Computed values

rutile TiO2 with 4 Zn for Ti and 8 Ta for Ti in 12 formula units, lowest arrangement found, stress-free, space group P42/mnm, the ideal rutile cell's axes a ≤ b | PBEsol on r²SCAN+rVV10 geometries (remark: not checked against measurements) | mean Ta Born charge Z* parallel to a 7.13 e | average Ta Born charge Z* parallel to b 7.13 e | ⟨Z*_cc⟩ of Ta 7.90 e | mean Zn Born charge Z* parallel to a 2.58 e | average Zn Born charge Z* parallel to b 2.58 e | ⟨Z*_cc⟩ of Zn 2.83 e